[r²SCAN-D4/SMD//B3LYP-D4] the aqueous cleavage of the Ga-O bond of Ga(OH)2(H2O)-OGa(OH)2(H2O) (a cluster model of Ga2O3) by HCl, 3 further explicit waters, etchant at 1 mol/L, its parts already together, a path on which the metal first binds the new group (remark: this method missed its lab check; includes the metal's uptake of water; the metal may hold too few waters; forms with a further bridge, which can be much lower, were left out): Gibbs free energy of the reactant complex relative to the separated reactants at 25 °C = -45.4 kJ/mol, Gibbs energy of activation for TS1 measured from the separated reactants (Ga-Cl formation and H transfer, 25 °C) = -41.3 kJ/mol, Gibbs free energy change from the separated reactants to the product complex at 25 °C = -43.7 kJ/mol
[ωB97M-V/SMD//B3LYP-D4] HF-aided aqueous reaction of water with the SiO2 model cluster Si(OH)2F-OSi(OH)3 that breaks the Si–O bond, explicit solvation by 3 further H2O, 1 mol dm⁻³ etchant, by an associative mechanism (remark: this method missed its lab check): Gibbs free energy of the reactant complex relative to the separated reactants at 25 °C = 15.1 kJ/mol, Gibbs energy of activation for TS1 measured from the separated reactants (Si-O formation and H transfer, 25 °C) = 60.1 kJ/mol, Gibbs free energy at 25 °C of adduct intermediate Int1 referenced to the infinitely separated reactants = 44.9 kJ/mol, ΔG of TS2 vs. separated reactants (H transfer, 25 °C) = 58.5 kJ/mol, free energy of intermediate 2 (an adduct) with respect to the isolated reactants at 25 °C = 52.9 kJ/mol, G(TS3, Si-O breaking) − ΣG(isolated reactants) at 25 °C = 58.4 kJ/mol
[ωB97M-V/SMD//B3LYP-D4] the aqueous oxidation of the Si-H bond of Si(OH)-H on an edge of a ten-atom cage cut from silicon and capped with H, as on a (100) face (a cluster model of silicon) by H2O2 with HCl, 3 further explicit waters, etchant at 1 mol/L, its parts already together, multistep oxidation (remark: this method missed its lab check): Gibbs free energy of the reactant complex relative to the separated reactants at 25 °C = 22.1 kJ/mol, Gibbs energy of activation for TS1 measured from the separated reactants (Si-O formation and H transfer, 25 °C) = 42.2 kJ/mol, Gibbs free energy at 25 °C of adduct intermediate Int1 referenced to the infinitely separated reactants = 33.4 kJ/mol, free energy of intermediate 2 (an adduct) with respect to the isolated reactants at 25 °C = 42.3 kJ/mol, Gibbs energy of the third transition state relative to the separated reactants (H-O forms, Si-H breaks, O-O breaks and 2 H transfers, 25 °C) = 110.9 kJ/mol, Gibbs free energy change from the separated reactants to the product complex at 25 °C = -430.4 kJ/mol
[LC-ωPBE-D3(BJ)/SMD//B3LYP-D4] cleavage of the Zr–O bond by H2O2 (O–O bond retained) in water for the Zr(OH)2F-OZr(OH)3 cluster model of ZrO2, 3 added explicit waters, c(etchant) = 1 mol/L, via initial addition of the new group to the metal (remark: this method missed its lab check; includes the metal's uptake of water; the metal may hold too few waters; forms with a further bridge, which can be much lower, were left out): Gibbs free energy of the reactant complex relative to the separated reactants at 25 °C = -72.7 kJ/mol, Gibbs free energy change at 25 °C from the separated reactants to transition state 1 (Zr-O bond-forming step) = -49.1 kJ/mol, Gibbs free energy of the first intermediate (bond intact, new non-water ligand on the metal) relative to the separated reactants at 25 °C = -76.2 kJ/mol, ΔG of TS2 vs. separated reactants (H transfer, 25 °C) = -62.6 kJ/mol, free-energy change from the separated reactants to the third intermediate at 25 °C (scissile bond intact, incoming non-water group coordinated to the metal) = -89.1 kJ/mol
[LC-ωPBE-D3(BJ)/SMD//B3LYP-D4] Si-O bond-breaking step in wet etching of Zr silicate by aqueous H3PO4 (cluster model SiF3-OZr(OH)3), explicit solvation by 3 further H2O, 1 mol dm⁻³ etchant, by an associative mechanism (remark: this method missed its lab check; includes the metal's uptake of water; the metal may hold too few waters; forms with a further bridge, which can be much lower, were left out): Gibbs free energy of the reactant complex relative to the separated reactants at 25 °C = -51.6 kJ/mol, Gibbs free energy change at 25 °C from the separated reactants to transition state 1 (Si-O bond-forming step) = -16.4 kJ/mol, Gibbs free energy at 25 °C of adduct intermediate Int1 referenced to the infinitely separated reactants = -59.1 kJ/mol, Gibbs free energy of TS2 (2 H transfers) relative to the separated reactants at 25 °C = -22.0 kJ/mol, free energy of intermediate 2 (an adduct) with respect to the isolated reactants at 25 °C = -36.0 kJ/mol, Gibbs free energy change from the separated reactants to the product complex at 25 °C = -0.1 kJ/mol
[DLPNO-CCSD(T)/CBS//B3LYP-D4 plus ωB97M-V/SMD solvation] the aqueous cleavage of the Al-P bond of Al(OH)2(H2O)-PH2 (a cluster model of AlP) by HCl, 3 further explicit waters, etchant at 1 mol/L, its parts already together, a path on which the metal first binds the new group (remark: this method missed its lab check; includes the metal's uptake of water; the metal may hold too few waters): Gibbs free energy of the reactant complex relative to the separated reactants at 25 °C = -29.5 kJ/mol, Gibbs free energy change at 25 °C from the separated reactants to transition state 1 (Al-Cl bond-forming step) = -6.1 kJ/mol, Gibbs free energy of the first intermediate (bond intact, new non-water ligand on the metal) relative to the separated reactants at 25 °C = -35.0 kJ/mol, ΔG of TS2 vs. separated reactants (H transfer, 25 °C) = 13.0 kJ/mol, Gibbs free energy of the second intermediate (bond intact, new non-water ligand on the metal) relative to the separated reactants at 25 °C = -74.4 kJ/mol, Gibbs free energy change from the separated reactants to the product complex at 25 °C = -105.5 kJ/mol
[ωB97M-V/SMD//B3LYP-D4] oxidative reaction between the ClO⁻ ion and the Si–H bond of Si(SiH3)2F–H (a molecular model of silicon) in aqueous medium, 3 more waters included explicitly, 1 mol dm⁻³ etchant, oxidation proceeds stepwise (remark: this method missed its lab check): Gibbs free energy of the reactant complex relative to the separated reactants at 25 °C = 20.8 kJ/mol, relative Gibbs energy of the intermediate adduct (25 °C, separated reactants taken as zero) = -4.5 kJ/mol, ΔG of TS2 relative to the separated reactants (H–O formation, Si–H and O–Cl cleavage, 25 °C) = 54.2 kJ/mol, Gibbs free energy change from the separated reactants to the product complex at 25 °C = -399.4 kJ/mol
[ωB97M-V/SMD//B3LYP-D4] aqueous cleavage of the Si-H bond of SiH2(CH3)-H (a cluster model of hydrogen-rich SiC or SiCO) by HF, adduct-free direct pathway, 1 M etchant, 3 added explicit waters (remark: this method missed its lab check): Gibbs free energy of the reactant complex relative to the separated reactants at 25 °C = 25.5 kJ/mol, ΔG(separated reactants → TS) at 25 °C for Si–H rupture accompanied by Si–F formation and 4 H transfers = 97.6 kJ/mol, Gibbs free energy change from the separated reactants to the product complex at 25 °C = -57.6 kJ/mol
[ωB97M-V/C-PCM//B3LYP-D4] oxidation of the Si-Si linkage in SiH(SiH3)2-SiH3 (a molecular model of silicon) in aqueous media with H2O2 as the oxidant, 6 more waters included explicitly, 1 mol dm⁻³ etchant, oxidation proceeds stepwise (remark: this method missed its lab check): Gibbs free energy of the reactant complex relative to the separated reactants at 25 °C = 38.8 kJ/mol, free energy of TS1 with respect to the isolated reactants at 25 °C (Si–O formation with 2 H transfers) = 107.7 kJ/mol, intermediate Gibbs free energy w.r.t. reactants at infinite separation (unbroken bond, 25 °C) = 99.8 kJ/mol, ΔG(25 °C) for separated reactants → TS2 (Si–Si and O–O cleavage with Si–O formation and H transfer) = 129.4 kJ/mol, Gibbs free energy change from the separated reactants to the product complex at 25 °C = -445.9 kJ/mol
[DLPNO-CCSD(T)/CBS//B3LYP-D4 plus ωB97M-V/SMD solvation] aqueous Si–Si hydrolysis of the silicon model cluster Si(OH)3–SiH2SiH3, in neat water with 3 additional explicit waters, associative route (remark: this method missed its lab check): Gibbs free energy of the reactant complex relative to the separated reactants at 25 °C = 10.8 kJ/mol, Gibbs free energy at 25 °C of adduct intermediate Int1 referenced to the infinitely separated reactants = 55.6 kJ/mol, free-energy change at 25 °C on going from the separated reactants to the second transition state (in which Si–Si breaks and H is transferred) = 102.8 kJ/mol, relative free energy of the bond-cleaved second intermediate bearing a new group on its center (25 °C, sum of isolated reactants set to zero) = 69.3 kJ/mol, ΔG(TS3, 2 H transfers) vs. separated reactants at 25 °C = 77.7 kJ/mol, Gibbs free energy change from the separated reactants to the product complex at 25 °C = -86.9 kJ/mol
[ωB97M-V/SMD//B3LYP-D4] aqueous cleavage of the Si-H bond of SiH(CH3)2-H (a cluster model of hydrogen-rich SiC or SiCO) by F⁻, explicit solvation by 3 further H2O, 1 mol dm⁻³ etchant, by an associative mechanism (remark: this method missed its lab check): Gibbs free energy of the reactant complex relative to the separated reactants at 25 °C = 32.3 kJ/mol, Gibbs free energy change at 25 °C from the separated reactants to transition state 1 (Si-F bond-forming step) = 85.4 kJ/mol, relative free energy of the bond-cleaved second intermediate bearing a new group on its center (25 °C, sum of isolated reactants set to zero) = 93.7 kJ/mol, G(TS3, H transfer) − G(isolated reactants) at 25 °C = 100.9 kJ/mol, Gibbs free energy change from the separated reactants to the product complex at 25 °C = -10.1 kJ/mol
[ωB97M-V/C-PCM//B3LYP-D4] reaction of Sn(OH)3-OGa(OH)2(H2O) with HF in water breaking the Sn-O bond (cluster model of an In, Ga, Zn or Sn oxide such as IGZO or ITO), 3 added explicit waters, c(etchant) = 1 mol/L, via initial addition of the new group to the metal (remark: this method missed its lab check; includes the metal's uptake of water; the metal may hold too few waters; forms with a further bridge, which can be much lower, were left out): Gibbs free energy of the reactant complex relative to the separated reactants at 25 °C = -80.4 kJ/mol, Gibbs energy of activation for TS1 measured from the separated reactants (Sn-F formation and H transfer, 25 °C) = -50.2 kJ/mol, ΔG of the intermediate vs. separated reactants (bond intact, new ligand other than H2O on the metal, 25 °C) = -114.6 kJ/mol, Gibbs free energy ΔG at 25 °C of the second transition state, in which the Sn–O bond breaks and H is transferred, referenced to infinitely separated reactants = -54.7 kJ/mol
[DLPNO-CCSD(T)/CBS//B3LYP-D4 plus ωB97M-V/SMD solvation] the aqueous cleavage of the Si-Si bond of SiH(SiH3)2-SiH3 (a cluster model of silicon) by water, 2 further explicit waters, in pure water, direct path with no adduct (remark: this method missed its lab check): Gibbs free energy of the reactant complex relative to the separated reactants at 25 °C = 26.6 kJ/mol, Gibbs free energy of the TS relative to separated reactants, Si-O formation with Si-Si cleavage and H transfer, at 25 °C = 169.2 kJ/mol, Gibbs free energy change from the separated reactants to the product complex at 25 °C = -21.1 kJ/mol
[r²SCAN-D4/SMD//B3LYP-D4] aqueous-phase scission of the tin–oxygen bond in SnF3-OSn(OH)3 (a molecular model for SnO2) by HCl, pathway with the new ligand coordinating to the metal first, 3 additional explicit waters, preformed etchant complex at 1 mol/L (remark: this method missed its lab check; includes the metal's uptake of water; the metal may hold too few waters; forms with a further bridge, which can be much lower, were left out): Gibbs free energy of the reactant complex relative to the separated reactants at 25 °C = -146.7 kJ/mol, Gibbs free energy change at 25 °C from the separated reactants to transition state 1 (Sn-Cl bond-forming step) = -111.5 kJ/mol, ΔG of the intermediate vs. separated reactants (bond intact, new ligand other than H2O on the metal, 25 °C) = -206.2 kJ/mol, ΔG‡(TS2) with respect to the separated reactants for Sn–O bond scission at 25 °C = -138.3 kJ/mol, Gibbs free energy change from the separated reactants to the product complex at 25 °C = -169.2 kJ/mol
[ωB97M-V/C-PCM//B3LYP-D4] aqueous cleavage of the Ti-N bond of Ti(OH)3-NHTi(OH)3 (a cluster model of the oxidised surface of a nitride of Ti) by acetic acid, 3 added explicit waters, c(etchant) = 1 mol/L, via initial addition of the new group to the metal (remark: this method missed its lab check; includes the metal's uptake of water; the metal may hold too few waters; forms with a further bridge, which can be much lower, were left out): Gibbs free energy of the reactant complex relative to the separated reactants at 25 °C = -43.7 kJ/mol, Gibbs free energy change at 25 °C from the separated reactants to transition state 1 (Ti-O bond-forming step) = -16.4 kJ/mol, ΔG of the intermediate vs. separated reactants (bond intact, new ligand other than H2O on the metal, 25 °C) = -52.0 kJ/mol, Gibbs free energy change from the separated reactants to the product complex at 25 °C = -112.1 kJ/mol
[r²SCAN-D4/SMD//B3LYP-D4] aqueous cleavage of the Si-O bond of Si(OH)-O at a corner of the cube Si8O12, whose other corners bear H (a cluster model of SiO2) by water (helped by H3PO4), explicit solvation by 3 further H2O, 1 mol dm⁻³ etchant, by an associative mechanism (remark: this method missed its lab check): Gibbs free energy of the reactant complex relative to the separated reactants at 25 °C = 6.5 kJ/mol, relative Gibbs energy of the intermediate adduct (25 °C, separated reactants taken as zero) = 79.6 kJ/mol, Gibbs free energy ΔG at 25 °C of the second transition state, in which the Si–O bond breaks and H is transferred, referenced to infinitely separated reactants = 84.7 kJ/mol, Gibbs free energy change from the separated reactants to the product complex at 25 °C = 17.2 kJ/mol
[PBE0-D3(BJ)/SMD//B3LYP-D4] aqueous oxidation of the Si-Si bond of Si(NH2)3-SiH3 (a cluster model of silicon-rich nitride) by HO2⁻, 3 more waters included explicitly, 1 mol dm⁻³ etchant, oxidation proceeds stepwise (remark: this method missed its lab check): Gibbs free energy of the reactant complex relative to the separated reactants at 25 °C = 12.3 kJ/mol, Gibbs free energy change at 25 °C from the separated reactants to transition state 1 (Si-O bond-forming step) = 41.3 kJ/mol, relative Gibbs energy of the intermediate adduct (25 °C, separated reactants taken as zero) = 23.7 kJ/mol, Gibbs free energy change from the free reactants to the second transition state (Si–O bond forms as the Si–Si and O–O bonds break) at 25 °C = 22.0 kJ/mol, Gibbs free energy change from the separated reactants to the product complex at 25 °C = -523.8 kJ/mol
[LC-ωPBE-D3(BJ)/SMD//B3LYP-D4] NH3-assisted hydrolysis of the Si–Si bond in the silicon cluster model SiH2F-SiH3 in aqueous solution, explicit solvation by 3 further H2O, 1 mol dm⁻³ etchant, by an associative mechanism (remark: this method missed its lab check): Gibbs free energy of the reactant complex relative to the separated reactants at 25 °C = 25.9 kJ/mol, free energy of TS1 with respect to the isolated reactants at 25 °C (Si–O formation with 2 H transfers) = 34.6 kJ/mol, Gibbs free energy at 25 °C of adduct intermediate Int1 referenced to the infinitely separated reactants = 11.5 kJ/mol, ΔG_TS2 (Si-Si breaking, T = 25 °C, relative to the free reactants) = 52.7 kJ/mol, relative free energy of the bond-cleaved second intermediate bearing a new group on its center (25 °C, sum of isolated reactants set to zero) = 43.2 kJ/mol, Gibbs free energy change from the separated reactants to the product complex at 25 °C = -90.5 kJ/mol
[ωB97M-V/SMD//B3LYP-D4] the aqueous cleavage of the Si-As bond of SiF3-AsH2 (a cluster model of arsenic-doped silicon) by HF, 3 further explicit waters, etchant at 1 mol/L, associative path (remark: this method missed its lab check): Gibbs free energy of the reactant complex relative to the separated reactants at 25 °C = 36.3 kJ/mol, Gibbs free energy at 25 °C of adduct intermediate Int1 referenced to the infinitely separated reactants = 10.4 kJ/mol, ΔG‡(TS2) with respect to the separated reactants for Si–O bond formation at 25 °C = 44.0 kJ/mol, free energy of intermediate 2 (an adduct) with respect to the isolated reactants at 25 °C = 39.9 kJ/mol, ΔG‡ for Si-As cleavage with H transfer via TS3 measured from the separated reactants at 25 °C = 43.5 kJ/mol
[ωB97M-V/C-PCM//B3LYP-D4] the aqueous oxidation of the Ge-H bond of Ge(GeH3)3-H (a cluster model of germanium) by H2O2 with F⁻, 3 further explicit waters, etchant at 1 mol/L, its parts already together, one-step oxidation (remark: this method missed its lab check): Gibbs free energy of the reactant complex relative to the separated reactants at 25 °C = 37.2 kJ/mol, Gibbs free energy change from the separated reactants to the product complex at 25 °C = -313.0 kJ/mol
[ωB97M-V/C-PCM//B3LYP-D4] aqueous-phase scission of the indium–oxygen bond in InF2(H2O)-OIn(OH)2(H2O) (a molecular model for In2O3) by HF, 3 added explicit waters, c(etchant) = 1 mol/L, via initial addition of the new group to the metal (remark: this method missed its lab check; includes the metal's uptake of water; the metal may hold too few waters; forms with a further bridge, which can be much lower, were left out): Gibbs free energy of the reactant complex relative to the separated reactants at 25 °C = -105.6 kJ/mol, Gibbs free energy change at 25 °C from the separated reactants to transition state 1 (In-F bond-forming step) = -77.0 kJ/mol, Gibbs free energy change from the separated reactants to the product complex at 25 °C = -97.6 kJ/mol
[ωB97M-V/C-PCM//B3LYP-D4] aqueous-phase scission of the indium–phosphorus bond in In(OH)2(H2O)-PH2 (a molecular model for InP) by HF, 1 supplementary explicit water, [etchant] 1 mol/L, the new group coordinating to the metal as the first step (remark: this method missed its lab check; includes the metal's uptake of water; the metal may hold too few waters): Gibbs free energy of the reactant complex relative to the separated reactants at 25 °C = -18.9 kJ/mol, ΔG(TS1) vs. separated reactants (H transfer, 25 °C) = 65.3 kJ/mol, free energy of the first intermediate with respect to the isolated reactants, bond intact and no new non-aqua group on the metal, 25 °C = 27.7 kJ/mol, ΔG‡(TS2) with respect to the separated reactants for In–F bond formation at 25 °C = 59.7 kJ/mol, Gibbs free energy of the second intermediate (bond intact, new non-water ligand on the metal) relative to the separated reactants at 25 °C = -1.6 kJ/mol, G(TS3, In-P breaking) − ΣG(isolated reactants) at 25 °C = 1.4 kJ/mol
[PBE0-D3(BJ)/SMD//B3LYP-D4] oxidation of the Si–Ge bond in Si(GeH3)3-GeH3 (a cluster model of SiGe) by aqueous H2O2 in the presence of HF, 3 additional explicit water molecules, 1 M preassociated etchant, single-step oxidation (remark: this method missed its lab check): Gibbs free energy of the reactant complex relative to the separated reactants at 25 °C = 21.2 kJ/mol, TS free energy vs. isolated reactants (Si-O and Ge-O made, Si-Ge and O-O broken, with 4 H transfers) at 25 °C = 134.5 kJ/mol, Gibbs free energy change from the separated reactants to the product complex at 25 °C = -371.5 kJ/mol
[PBE0-D3(BJ)/SMD//B3LYP-D4] hydrolysis of the Ta–O bond in the Ta2O5 cluster model TaO(OH)2-OTaO(OH)2 by H2O in aqueous solution, no additional explicit H2O molecules, 1 mol/L etchant, hydrolytic route (remark: this method missed its lab check; includes the metal's uptake of water; the metal may hold too few waters; forms with a further bridge, which can be much lower, were left out): Gibbs free energy of the reactant complex relative to the separated reactants at 25 °C = -10.0 kJ/mol, Gibbs free energy of activation for Ta–O bond cleavage at 25 °C relative to the separated reactants = 34.3 kJ/mol, Gibbs free energy change from the separated reactants to the product complex at 25 °C = 13.5 kJ/mol